First-principles data

Q: What does r2SCAN give for ordered Sc0.25In0.25Al0.5N (Pm)?
A: The electron band mass is 0.27 m_e.

Task: estimate the rev-vdW-DF2 result for a two-dimensional structure of ordered Sn0.5Ge0.5S (P2_1/m) (number of layers: 1).
Answer: electron band mass 0.25 m_e

Task: estimate the AM05 result for AsP2N5 (Cm).
Answer: electron band mass 0.81 m_e

Task: estimate the revPBE result for lanthanum lutetium oxide (LaLuO3) (P3m1) (remark: doubtful).
Answer: electron band mass 1.34 m_e

Q: What does LDA give for ZnSiO3 (C2/m)?
A: The electron band mass is 0.34 m_e.

Q: What does r2SCAN+D3(BJ) give for ordered Hf0.5Zr0.5Br4 (P2) (remark: doubtful)?
A: The electron band mass is 5.50 m_e.

Task: estimate the optB88-vdW result for a two-dimensional structure of ordered In0.75Ga0.25Se (Pm) (number of layers: 1).
Answer: electron band mass 0.18 m_e

Task: estimate the PBE+D3(BJ) result for a two-dimensional structure of Hf2ZrS6 (C2/m) (number of layers: 1) (remark: doubtful).
Answer: electron band mass 0.45 m_e

Task: estimate the mBJ result for PbSc2SnO6 (R3).
Answer: electron band mass 0.94 m_e

Task: estimate the PBE result for TaSbO4F2 (I-42m).
Answer: electron band mass 0.43 m_e

Task: estimate the LDA result for MgPbF4 (P4/mmm).
Answer: electron band mass 0.87 m_e

Task: estimate the rev-vdW-DF2 result for a sheet of TlAlBr4 (C2/m) (2 layers).
Answer: electron band mass 0.57 m_e

Task: estimate the PBE+D3(BJ) result for a two-dimensional structure of lead monoxide (PbO) (Pmn2_1) (4 ML) (remark: doubtful).
Answer: electron band mass 0.27 m_e

Q: What does revPBE+D3(BJ) give for Cd5HgS3Te3 (Pm)?
A: The electron band mass is 0.07 m_e.

Task: estimate the PBEsol result for In3GaAl2P2As4 (Pm).
Answer: electron band mass 0.05 m_e

Q: What does PBE give for lutetium niobate (LuNbO4) (P2/c)?
A: The electron band mass is 2.44 m_e.

Q: What does r2SCAN+D4 give for ordered BiSbS0.5TeSe1.5 (Pm)?
A: The electron band mass is 0.16 m_e.

Q: What does PBE give for ordered In0.5Al0.5As0.5Sb0.25P0.25 (Pm)?
A: The electron band mass is 0.04 m_e.

Task: estimate the PBE result for In3Al4PAs6 (Cm).
Answer: electron band mass 0.06 m_e

Q: What does MS2 give for KLaZr2O6 (I-42m)?
A: The electron band mass is 2.41 m_e.

Task: estimate the revPBE result for Cu2GaAlO4 (Pnnm).
Answer: electron band mass 0.52 m_e

Q: What does r2SCAN give for GeSb2Se2Te2 (R3m) (remark: doubtful: the k-points may have missed a band edge, or a crossing of bands)?
A: The electron band mass is 0.26 m_e.

Task: estimate the PBE result for Li4AlGa3O8 (C2).
Answer: electron band mass 0.43 m_e

Q: What does PBEsol give for BaSc2ZrO6 (Pmc2_1)?
A: The electron band mass is 1.38 m_e.